DFT results

Q: What does r2SCAN+U give for Bi2CuMnO6 (C2/m)?
A: The electron occupation of the 6s subshell per bismuth atom is 1.8, the centre of gravity of the occupied Bi 6s states with respect to the top of the valence band is -8.51 eV, the electron occupation of the 6p subshell per bismuth atom is 1.3, the centre of gravity of the occupied Bi 6p states with respect to the top of the valence band is -4.02 eV, the electron occupation of the 3d subshell per copper atom is 9.2 and the centre of gravity of the occupied Cu 3d states with respect to the top of the valence band is -4.06 eV.

Task: estimate the r2SCAN result for Y2GeP (Cmcm).
Answer: electron occupation of the 4d subshell per yttrium atom 2.1, electron occupation of the 4s subshell per germanium atom 1.3, occupied Ge 4s band centre relative to E_F -8.70 eV, electron occupation of the 4p subshell per germanium atom 2.9, occupied Ge 4p band centre relative to E_F -2.69 eV and electron occupation of the 3p subshell per phosphorus atom 4.0

Q: What does r2SCAN give for TiPtGa (Cm)?
A: The electron occupation of the 3d subshell per titanium atom is 2.8, the centre of gravity of the occupied Ti 3d states with respect to the top of the valence band is -2.24 eV, the electron occupation of the 5d subshell per platinum atom is 8.8, the centre of gravity of the occupied Pt 5d states with respect to the top of the valence band is -4.39 eV, the electron occupation of the 4s subshell per gallium atom is 1.3 and the centre of gravity of the occupied Ga 4s states with respect to the top of the valence band is -6.86 eV.

Task: estimate the r2SCAN result for La3CuGa (P21/m).
Answer: electron occupation of the 5d subshell per lanthanum atom 2.3, occupied La 5d band centre relative to E_F -1.51 eV, electron occupation of the 4f subshell per lanthanum atom 0.1, occupied La 4f band centre relative to E_F -1.08 eV, electron occupation of the 3d subshell per copper atom 9.7 and occupied Cu 3d band centre relative to E_F -2.95 eV

Q: What does r2SCAN give for La3Rh8Sn (R3m)?
A: The electron occupation of the 5d subshell per lanthanum atom is 2.3, the occupied La 5d band centre relative to E_F is -2.52 eV, the electron occupation of the 4f subshell per lanthanum atom is 0.2, the occupied La 4f band centre relative to E_F is -1.66 eV, the electron occupation of the 4d subshell per rhodium atom is 8.2 and the occupied Rh 4d band centre relative to E_F is -2.21 eV.

Q: What does r2SCAN give for La3PtIn11 (P4/mmm)?
A: The electron occupation of the 5d subshell per lanthanum atom is 2.5, the occupied La 5d band centre relative to E_F is -2.24 eV, the electron occupation of the 4f subshell per lanthanum atom is 0.1, the occupied La 4f band centre relative to E_F is -1.19 eV, the electron occupation of the 5d subshell per platinum atom is 9.0 and the occupied Pt 5d band centre relative to E_F is -3.73 eV.

Task: estimate the r2SCAN result for Lu3Ni2Ge3 (Cmcm).
Answer: electron occupation of the 5d subshell per lutetium atom 2.2, occupied Lu 5d band centre relative to E_F -2.98 eV, electron occupation of the 4f subshell per lutetium atom 14, occupied Lu 4f band centre relative to E_F -4.95 eV, electron occupation of the 3d subshell per nickel atom 8.8 and occupied Ni 3d band centre relative to E_F -2.15 eV

Task: estimate the r2SCAN+U result for Cu4MgGa2Al2O4(AsO4)4 (P1).
Answer: electron occupation of the 3d subshell per copper atom 9.5, occupied Cu 3d band centre relative to E_F -3.28 eV, electron occupation of the 4s subshell per gallium atom 0.5, occupied Ga 4s band centre relative to E_F -8.44 eV, electron occupation of the 4p subshell per gallium atom 0.8 and occupied Ga 4p band centre relative to E_F -6.18 eV

Task: estimate the r2SCAN+U result for CsCrP2O7 (P21/c).
Answer: electron occupation of the 5p subshell per cesium atom 6.0, centre of gravity of the occupied Cs 5p states with respect to the top of the valence band -6.17 eV, electron occupation of the 3d subshell per chromium atom 4.0, centre of gravity of the occupied Cr 3d states with respect to the top of the valence band -2.17 eV, electron occupation of the 3p subshell per phosphorus atom 1.1 and centre of gravity of the occupied P 3p states with respect to the top of the valence band -5.79 eV

Task: estimate the r2SCAN+rVV10 result for C6H16N6O6 (P21/c).
Answer: electron occupation of the 2p subshell per nitrogen atom 4.2 and centre of gravity of the occupied N 2p states with respect to the top of the valence band -5.96 eV

Q: What does r2SCAN give for CaMgCo2Ge2 (P-3m1)?
A: The electron occupation of the 3d subshell per cobalt atom is 8.0, the occupied Co 3d band centre relative to E_F is -2.07 eV, the electron occupation of the 4s subshell per germanium atom is 1.6, the occupied Ge 4s band centre relative to E_F is -8.99 eV, the electron occupation of the 4p subshell per germanium atom is 3.6 and the occupied Ge 4p band centre relative to E_F is -3.12 eV.

Task: estimate the r2SCAN result for Am3CmZr4O14 (R-3m).
Answer: electron occupation of the 6d subshell per americium atom 1.1, centre of gravity of the occupied Am 6d states with respect to the top of the valence band -4.70 eV, electron occupation of the 5f subshell per americium atom 6.3, centre of gravity of the occupied Am 5f states with respect to the top of the valence band -0.87 eV, Cm 6d electron count per atom (filled states) 1.1 and center of gravity of occupied Cm 6d states relative to the valence band edge E_v -4.65 eV